Computed values

formula, space group, system, method, enthalpy of solution of Sr substituting for Nb [eV], heat of solution of strontium on the niobium sublattice at the solubility limit [eV], ΔV per Sr-for-Nb substitution [Å³]
Nb3C, Pmmn, dilute Sr solute, r2SCAN meta-GGA, 3.78, 3.78, 10.4